[DFT-PBEsol] ordered Hg0.75Mg0.25S [Amm2] (remark: without LO-TO splitting): highest zone-center phonon frequency = 331 cm⁻¹
[PET-MAD-S 1.6 (machine-learned potential)] YHfSb [P4/nmm] (remark: without LO-TO splitting): highest zone-center phonon frequency = 170 cm⁻¹
[PET-MAD-S 1.6 (machine-learned potential)] Be2Mg3SSe4 [I-4m2] (remark: without LO-TO splitting): highest zone-center phonon frequency = 528 cm⁻¹
[MACE-MPA-0 (machine-learned potential)] Al3Pt2Ru4Ti3 [P-3m1] (remark: without LO-TO splitting): highest zone-center phonon frequency = 318 cm⁻¹